Q: What does the Bethe-Salpeter equation (on r²SCAN's bands) give for Al₂Dy₄LiO₁₂Ta (P1̄, no. 2) (gap: G0W0)?
A: The BSE binding energy of the lowest singlet exciton is 1.180 eV, the energy of the first bright exciton relative to the lowest singlet exciton is 148 meV, the energy spacing from the lowest singlet exciton (S1) to the first nondark one is 0.000 meV, the total oscillator strength of the lowest bright exciton is 0.11 per nm³, the f_osc (first bright exciton, optimal polarization) is 0.3 per nm³ and the energy of the lowest singlet exciton relative to the lowest triplet is 192.0 meV.

Q: What does an independent-particle absorption spectrum (r²SCAN, shifted to HSE06's gap) give for Ba₃O₆SnZr (R3̄c, no. 167)?
A: The theoretical optical absorption edge minus bandgap is 0.03 eV, the birefringence Δn at 589 nm is 0.026 and the refractive index at 589 nm is 2.33.